DFT results

## Pd7In (I4/mmm), +3% uniaxial strain along [100]
LDA results
calculated bandgap: 0.00 eV

## Zr2GaC (zirconium gallium carbide) (C2/m, no. 12)
HSE results
calculated bandgap: 0.00 eV

## CsZnI3 (Cmc21)
r2SCAN+D3(BJ) results
calculated bandgap: 3.70 eV

## intermetallic Ba2AgCu (R3m, no. 160)
r²SCAN results
calculated bandgap: 0.00 eV

## lithium orthoniobate (Li3NbO4) (I4/mmm, no. 139), at p = 4.5 GPa
GW (G₀W₀@PBEsol) results
calculated bandgap: 2.81 eV

## intermetallic SrCuIn (C2/m, no. 12), fixed SrAgIn cell
vdW-DF-cx results
calculated bandgap: 0.00 eV

## MnGaAl (P42/mmc)
AM05 results
calculated bandgap: 0.00 eV

## NaF2H (P6_3/mmc, no. 194)
HISS results
calculated bandgap: 10.36 eV

## MoCo3Al2 (P4/mmm)
HSE12 results
calculated bandgap: 0.00 eV

## HfSiC2 (P6_3mc, no. 186), at p = 2.5 GPa
HSE results
calculated bandgap: 1.77 eV

## Cd2PbO4 (C2/m)
HSE results
calculated bandgap: 1.19 eV
measured: Cd2PbO4 (amorphous): optical gap = 1.8 eV

## lead chloride (PbCl2) (P2_1/m, no. 11), (100) plane strained biaxially by +1.5%
r²SCAN results
calculated bandgap: 3.87 eV
measured: unstrained PbCl2 (orthorhombic, Pnma): band gap = 4.86 eV (5 K, from n=1 and n=2 excitons, assumed hydrogenic, exciton series)